Computed values

orthorhombic SrNbO3 by r²SCAN -> unscreened free-carrier plasma energy ħω_p 4.65 eV, lowest plasmon energy ħω_pl 2.22 eV, width Δ(ħω) of the transparency band above the plasmon 2.72 eV, plasmonic figure of merit −ε′/ε″ at 633 nm 3.6, opaque-surface solar absorptance α_sol 36 %, visible light transmittance of a 10 nm film 97 %
Y10Ge3Si3 [P-62m] by r²SCAN -> unscreened free-carrier plasma energy ħω_p 1.67 eV, lowest plasmon energy ħω_pl 14.32 eV, opaque-surface solar absorptance α_sol 53 %, visible light transmittance of a 10 nm film 29 %, width of the hyperbolic frequency range 0.00 eV, mean interband ε″ (800–2500 nm) 17
Sr4Pt2Bi5 [P2/m] by r2SCAN+rVV10 -> unscreened free-carrier plasma energy ħω_p 3.05 eV, minimum principal-axis bare plasma energy ħω_p,min 2.54 eV, lowest plasmon energy ħω_pl 11.54 eV, plasmonic figure of merit −ε′/ε″ at 633 nm 0.14, opaque-surface solar absorptance α_sol 50 %, visible light transmittance of a 10 nm film 40 %
ScCu2Si3 [C2/m] by r²SCAN -> unscreened free-carrier plasma energy ħω_p 3.69 eV, minimum principal-axis bare plasma energy ħω_p,min 2.58 eV, lowest plasmon energy ħω_pl 17.39 eV, opaque-surface solar absorptance α_sol 43 %, visible light transmittance of a 10 nm film 18 %, width of the hyperbolic frequency range 0.00 eV
Sr2PtGa3 [Fmmm] by r²SCAN -> unscreened free-carrier plasma energy ħω_p 3.96 eV, minimum principal-axis bare plasma energy ħω_p,min 1.87 eV, lowest plasmon energy ħω_pl 3.02 eV, width Δ(ħω) of the transparency band above the plasmon 0.00 eV, plasmonic figure of merit −ε′/ε″ at 633 nm 1.3, opaque-surface solar absorptance α_sol 38 %
TlAg2TeBr8 [P2/m] by r2SCAN+rVV10 -> unscreened free-carrier plasma energy ħω_p 1.81 eV, minimum principal-axis bare plasma energy ħω_p,min 0.16 eV, lowest plasmon energy ħω_pl 14.76 eV, interband absorption onset energy 0.58 eV, opaque-surface solar absorptance α_sol 71 %, visible light transmittance of a 10 nm film 54 %
Li2ZnGe [P63/mmc] by r²SCAN -> unscreened free-carrier plasma energy ħω_p 2.72 eV, minimum principal-axis bare plasma energy ħω_p,min 1.60 eV, lowest plasmon energy ħω_pl 0.85 eV, width Δ(ħω) of the transparency band above the plasmon 0.00 eV, opaque-surface solar absorptance α_sol 61 %, visible light transmittance of a 10 nm film 30 %
La2Zn15Al2 [R-3m] by r²SCAN -> unscreened free-carrier plasma energy ħω_p 4.08 eV, minimum principal-axis bare plasma energy ħω_p,min 3.82 eV, lowest plasmon energy ħω_pl 12.60 eV, plasmonic figure of merit −ε′/ε″ at 633 nm 0.11, opaque-surface solar absorptance α_sol 33 %, visible light transmittance of a 10 nm film 10 %